Computed values

Crystal	Case	Functional	Remark	(+1/0) charge transition level above the Si VBM [eV]
an O vacancy near the interface of HfO2 on Si(001)	4.2 Å into the amorphous HfO2 from interface 2, the lower (001) face of Si against HfO2, at a site bonded to 3 Hf	r2SCAN	one site in one model; a metastable level in HSE06; the same calculation in HSE06 missed its lab check	0.75